Calculated properties

SnTeS₄ (C2/m) by HSE06+D3 -> computed band gap 1.3 eV
Mo₂CuAl (I4/mmm) by HSE06 -> computed band gap 0.0 eV